PtSTe (space group F-43m) by r²SCAN => GH 25.18 GPa, polycrystalline Young's modulus (Hill) 64.80 GPa, C11 74.30 GPa, C12 38.88 GPa, C44 31.87 GPa
K₂Sn₂O₅ (space group C2/m, No. 12) by MACE-MPA-0 (machine-learned potential) => GH 11.87 GPa, polycrystalline Young's modulus (Hill) 32.63 GPa, Voigt-Reuss-Hill Poisson ratio ν_VRH 0.374, longitudinal wave velocity of the polycrystalline aggregate 3.926 km s⁻¹, polycrystalline shear wave velocity 1.759 km s⁻¹, Debye temperature ΘD from the average sound velocity 221.3 K
Ca2SrAl2As4 (space group C2/m) by PET-MAD-S 1.6 (machine-learned potential) => GH 17.39 GPa, polycrystalline Young's modulus (Hill) 45.87 GPa, Voigt-Reuss-Hill Poisson ratio ν_VRH 0.319, longitudinal wave velocity of the polycrystalline aggregate 4.116 km s⁻¹, polycrystalline shear wave velocity 2.121 km s⁻¹, Debye temperature ΘD from the average sound velocity 242.2 K
LiRhSe2 (space group R-3m) by MACE-MPA-0 (machine-learned potential) => GH 20.31 GPa, polycrystalline Young's modulus (Hill) 53.95 GPa, C11 113.8 GPa, C12 53.67 GPa, C13 30.87 GPa, C33 55.20 GPa
Sc₅P₄Sb (space group R3̄m, No. 166) by SevenNet-l3i5 (machine-learned potential) => GH 32.23 GPa, polycrystalline Young's modulus (Hill) 86.34 GPa, C11 130.2 GPa, C12 69.76 GPa, C13 69.80 GPa, C33 127.8 GPa
HgCdSTe (space group R3m) by PBEsol => GH 14.12 GPa, polycrystalline Young's modulus (Hill) 38.59 GPa, C11 71.10 GPa, C12 37.47 GPa, C13 34.30 GPa, C33 80.22 GPa
Ba₃CaO₄ (space group Cmmm, No. 65) by MACE-MPA-0 (machine-learned potential) => GH 38.64 GPa, polycrystalline Young's modulus (Hill) 97.95 GPa, Voigt-Reuss-Hill Poisson ratio ν_VRH 0.268, longitudinal wave velocity of the polycrystalline aggregate 4.756 km s⁻¹, polycrystalline shear wave velocity 2.680 km s⁻¹, Debye temperature ΘD from the average sound velocity 327.5 K
Ti5In (space group Cmmm) by PET-MAD-S 1.6 (machine-learned potential) => GH 50.20 GPa, polycrystalline Young's modulus (Hill) 128.8 GPa, Voigt-Reuss-Hill Poisson ratio ν_VRH 0.283, longitudinal wave velocity of the polycrystalline aggregate 5.497 km s⁻¹, polycrystalline shear wave velocity 3.025 km s⁻¹, Debye temperature ΘD from the average sound velocity 384.0 K
Al₄AsSb₃ (space group I4̄2m, No. 121) by PET-OMat-S (machine-learned potential) => GH 30.63 GPa, polycrystalline Young's modulus (Hill) 76.85 GPa, C11 80.15 GPa, C12 38.05 GPa, C13 38.16 GPa, C33 80.27 GPa
Hf₂FeCu (space group P4/mmm, No. 123) by MACE-MPA-0 (machine-learned potential) => GH 39.36 GPa, polycrystalline Young's modulus (Hill) 106.3 GPa, C11 177.8 GPa, C12 76.90 GPa, C13 96.24 GPa, C33 177.9 GPa
C16H4F6P2S2 (space group P-1) by rVV10 (remark: doubtful: the cell isn't fully relaxed) => GH 7.85 GPa, polycrystalline Young's modulus (Hill) 20.41 GPa, Voigt-Reuss-Hill Poisson ratio ν_VRH 0.299
Mn₃FePt₄ (space group P4/mmm, No. 123) by PBEsol (remark: not the ground state) => GH 73.68 GPa, polycrystalline Young's modulus (Hill) 194.2 GPa, C11 284.6 GPa, C12 59.19 GPa, C13 175.9 GPa, C33 270.0 GPa